Q: What does DFT-LDA give for the (010) face of ordered In₀.₂₅Ga₀.₂₅Al₀.₅N in Cm, #8 (6.5 Å thick film) (remark: doubtful: it includes the strain energy of another functional's geometry)?
A: The surface energy γ is 2.03 J/m2.

Task: estimate the DFT (PBEsol) result for the (11-20) face of Cd₃SSeTe in P3m1, #156 (6.5 Å thick film).
Answer: surface energy γ 0.32 J/m2

In experiments on GaP (F-43m), the surface energy is 2.6 J/m² (single crystal, (100) face, indentation bend fracture).
Task: estimate the DFT (PBEsol) result for the (10-10) face of wurtzite GaP (13.3 Å thick film).
Answer: surface energy γ 0.75 J/m2

Q: What does r2SCAN meta-GGA give for the (11-20) surface of Nb2CSb MAX phase in P63/mmc (5.0 Å film)?
A: The surface energy γ is 1.84 J/m2.

Task: estimate the MACE-MPA-0 (machine-learned potential) result for the (11-20) surface of RbGdSe2 in R-3m (6.3 Å film).
Answer: surface energy γ 0.61 J/m2

Task: estimate the DFT (PBE) result for the (11-20) face of In₂AlAsSb₂ in P3m1, #156 (9.0 Å thick film).
Answer: surface energy γ 0.31 J/m2

In experiments on ZrC (Fm-3m), the mean surface energy is 0.9 J/m².
Q: What does DFT (PBE) give for the (001) face of B1 ZrC (18.8 Å thick film)?
A: The surface energy γ is 1.60 J/m2.

Q: What does DFT-LDA give for the (100) face of Cu2Sb-type MnAlGe in P4/nmm, #129 (3.8 Å thick film) (remark: doubtful: it includes the strain energy of another functional's geometry)?
A: The surface energy γ is 1.73 J/m2.

Task: estimate the PET-OMAD-S+D3(BJ) (machine-learned potential) result for the (110) surface of zinc-blende InSb in F-43m (9.3 Å film).
Answer: surface energy γ 0.64 J/m2

Q: What does MEAM (force field) give for the (110) face of MnFeNi₂ in Pmmm, #47 (4.2 Å thick film)?
A: The surface energy γ is 1.86 J/m2.

Q: What does DFT (PBEsol) give for the (100) face of Si₉C in Imm2, #44 (7.3 Å thick film)?
A: The surface energy γ is 1.40 J/m2.

When Mo (Im-3m) is measured, the mean surface energy is 2.6 J/m².
Task: estimate the r2SCAN meta-GGA result for the (110) face of body-centered cubic Mo (20.1 Å thick film) (remark: doubtful: it includes the strain energy of another functional's geometry).
Answer: surface energy γ 3.11 J/m2

Q: What does DFT (PBEsol) give for the (100) face of CaAg in Cmcm, #63 (6.1 Å thick film) (remark: doubtful: it includes the strain energy of another functional's geometry)?
A: The surface energy γ is 0.77 J/m2.

Task: estimate the DFT-LDA result for the (110) face of Li₂GaPTe in P4/mmm, #123 (10.1 Å thick film) (remark: doubtful: it includes the strain energy of another functional's geometry).
Answer: surface energy γ 0.40 J/m2

Task: estimate the MACE-MPA-0 (machine-learned potential) result for the (101) face of RbFe₂Bi₂ in I4/mmm, #139 (3.5 Å thick film).
Answer: surface energy γ 0.54 J/m2

Q: What does PET-OMAD-S (machine-learned potential) give for the (110) face of IrSn₂ in Fm-3m, #225 (4.5 Å thick film)?
A: The surface energy γ is 0.99 J/m2.

Task: estimate the PET-MAD-S 1.6 (machine-learned potential) result for the (11-20) face of delafossite PdCoO₂ (8.4 Å thick film).
Answer: surface energy γ 1.96 J/m2

Q: What does PET-OMat-S+D3(BJ) (machine-learned potential) give for the (110) face of skutterudite RhSb₃ (9.8 Å thick film)?
A: The surface energy γ is 1.28 J/m2.

Q: What does PET-OMat-S (machine-learned potential) give for the (11-20) face of TaP in P-6m2, #187 (9.9 Å thick film)?
A: The surface energy γ is 2.35 J/m2.

Q: What does r2SCAN meta-GGA give for the (11-20) face of ordered Ga₀.₅Al₀.₅P in P3m1, #156 (3.8 Å thick film)?
A: The surface energy γ is 0.73 J/m2.

Task: estimate the RPBE result for the (11-20) surface of WN2 in P63/mmc (8.8 Å film) (remark: doubtful: it includes the strain energy of another functional's geometry).
Answer: surface energy γ 3.09 J/m2

Q: What does DFT (PBE) give for the (110) surface of TiNbGe4 in F222 (6.5 Å film) (remark: doubtful: it includes the strain energy of another functional's geometry)?
A: The surface energy γ is 1.35 J/m2.

In the lab, Co (Fm-3m) shows a mean surface energy of 1.95 J/m² (solid at melting point).
Task: estimate the DFT (PBE) result for the (001) surface of Co in Fd-3m (4.3 Å film) (remark: doubtful: it includes the strain energy of another functional's geometry).
Answer: surface energy γ 2.81 J/m2

Q: What does DFT (PBEsol) give for the (001) face of rock salt InN (7.0 Å thick film)?
A: The surface energy γ is 0.93 J/m2.